{"compound": "TaBF₈", "space_group": "No. 12", "method": "r²SCAN+rVV10", "V/N [Å³ per atom]": 14.4}
{"compound": "LaScB₆H₂₄", "space_group": "No. 202", "method": "r²SCANh", "V/N [Å³ per atom]": 10.5}
{"compound": "ZrFe₂O₄", "space_group": "No. 82", "method": "DFT-r2SCAN", "calculated bandgap [eV]": 0.00}
{"compound": "Al₂Be₃Rh₄Co₂", "space_group": "No. 107", "method": "PBEsol+DMFT at 600 K with a fixed double counting, paramagnetic", "DMFT spectral gap in the paramagnetic state [eV]": 0.0, "mass enhancement m*/m from DFT+DMFT": 2.03, "linear specific-heat coefficient γ (DMFT, per f.u.) [mJ/(mol K²)]": 64.5, "largest DMFT instantaneous on-site magnetic moment (z component) [μ_B]": 1.55, "largest PM-state long-lived site magnetic moment along one axis calculated with DMFT [μ_B]": 0.75}
{"compound": "Cu3MoO3", "space_group": "P21/m", "method": "DFT-r2SCAN", "V/N [Å³ per atom]": 12.6}
{"compound": "(C₂H₅ON)(As₄O₆)", "space_group": "No. 2", "method": "HSE06+D3", "calculated lowest direct bandgap [eV]": 5.30, "crystallographic density D_x [g/cm³]": 2.90, "formation energy with respect to competing phases [meV per atom]": 105}
{"compound": "Mg₂(CH₂O₂N)(BO₃)", "space_group": "No. 5", "system": "(101̄) surface plane", "method": "r²SCAN+rVV10", "ionization potential (IP) [eV]": 6.44}
{"compound": "NbVO4F2", "space_group": "Pna21", "method": "r²SCAN+rVV10", "crystallographic density D_x [g/cm³]": 4.01, "formation energy with respect to competing phases [meV per atom]": 24, "cohesive energy per atom [eV per atom]": 5.99}
{"compound": "Sc₄BN₅", "space_group": "No. 40", "method": "DFT-r2SCAN", "V/N [Å³ per atom]": 11.0}
{"compound": "WScAs₃", "space_group": "No. 57", "method": "r²SCAN+rVV10", "V/N [Å³ per atom]": 18.2}
{"compound": "ZrHPO₄F₂", "space_group": "No. 3", "method": "DFT-r2SCAN", "calculated bandgap [eV]": 4.97}
{"compound": "SrNaI₃(101̄7) slab", "space_group": "No. 148", "method": "DFT-r2SCAN", "remark": "perhaps lowered by a distortion", "surface energy per unit area [J/m²]": 0.14}